Calculated properties

PdNi5 (space group P-62m) by PET-OMat-S (machine-learned potential) => formation energy 0.05 eV per atom
Al6N3PAs2 (space group P3m1) by PBEsol => formation energy -0.61 eV per atom
TaMo3Se3Te5 (space group P3m1) by rev-vdW-DF2 => formation energy -0.39 eV per atom
LaCe5IrSe2 (space group Amm2) by r2SCAN => formation energy -1.00 eV per atom